Crystal	Symmetry	System	Method	Remark	Result
Sr2Rh2Ga3	C2/m	Ir substituting for Rh, 1 in 8	SG4	doubtful: the cells may differ in a second way, such as a distortion that only some of them made, so their differences needn't come from the stated change	average DOS within approximately ±0.4 eV of the Fermi level 0.437 states/eV per atom
tetragonal Ba2NiBiO6	I4/mmm	-	DFT (r2SCAN)	doubtful	average DOS within approximately ±0.4 eV of the Fermi level 0.210 states/eV per atom
tetragonal MgFe4Sn6	I-42m	-	r2SCAN+rVV10	-	average DOS within approximately ±0.4 eV of the Fermi level 0.563 states/eV per atom; spin polarization P close to the Fermi level -21.60 %; largest local magnetic moment (spin contribution) 2.412 μ_B
triclinic La8Ru3Pt2	P-1	-	rev-vdW-DF2	-	average DOS within approximately ±0.4 eV of the Fermi level 0.681 states/eV per atom
V3RuRh4	Amm2	Ti substituting for V (site 1 of 3), 1 in 12	HISS	doubtful: the cells may be in different spin or electronic states, so their differences needn't come from the stated change	average DOS within approximately ±0.4 eV of the Fermi level 0.357 states/eV per atom; net spin magnetization integrated over the cell 13.16 μ_B
Pd3In7	Im-3m	-	AM05	-	average DOS within approximately ±0.4 eV of the Fermi level 0.233 states/eV per atom
rhombohedral BaPb3	R-3m	-	r2SCAN+rVV10	-	average DOS within approximately ±0.4 eV of the Fermi level 0.468 states/eV per atom
MgVGe	P4/nmm	neutral V vacancy, 24-atom cell	hybrid DFT (HSE06)	-	average DOS within approximately ±0.4 eV of the Fermi level 0.439 states/eV per atom
hexagonal Nb5Si4	P63/mcm	neutral Nb monovacancy (7-fold site), 36 atoms/cell	hybrid DFT (HSE06)	-	average DOS within approximately ±0.4 eV of the Fermi level 0.391 states/eV per atom
monoclinic NiAg5Cu6Sn4	Pm	neutral Ag antisite on the Cu site (next to 2 Ag, 4 Cu, 2 Ni and 4 Sn), 32 atoms/cell	DFT (r2SCAN)	-	average DOS within approximately ±0.4 eV of the Fermi level 0.293 states/eV per atom
tetragonal Ti2MnIr2NiAl2	P-4m2	substitutional Au impurity at the Ir site (site 1 of 2), 1 in every 8 substituted	mBEEF	-	average DOS within approximately ±0.4 eV of the Fermi level 0.350 states/eV per atom
rhombohedral Co3Sn2Se2	R-3m	substitutional I impurity at the Se site, 1 in every 8 substituted	DFT (r2SCAN)	-	average DOS within approximately ±0.4 eV of the Fermi level 0.470 states/eV per atom; spin polarization P close to the Fermi level -11.57 %; net spin magnetization integrated over the cell 11.41 μ_B; largest local magnetic moment (spin contribution) 1.272 μ_B
orthorhombic Zr3TaSi2	Fmm2	substitutional W impurity at the Ta site, 1 in every 6 substituted	DFT (r2SCAN)	-	average DOS within approximately ±0.4 eV of the Fermi level 0.443 states/eV per atom
trigonal Au2In3	P-3m1	substitutional Ag impurity at the Au site, doped with 25% silver	DFT-PBEsol	-	average DOS within approximately ±0.4 eV of the Fermi level 0.356 states/eV per atom
C15 HfFe2	Fd-3m	Ta substituting for Hf, 12.5% Ta	DFT (r2SCAN)	-	average DOS within approximately ±0.4 eV of the Fermi level 0.507 states/eV per atom; spin polarization P close to the Fermi level -0.75 %; net spin magnetization integrated over the cell 29.27 μ_B; largest local magnetic moment (spin contribution) 2.433 μ_B
LuPt2Si2	P4/nmm	-	DFT (r2SCAN)	-	average DOS within approximately ±0.4 eV of the Fermi level 0.426 states/eV per atom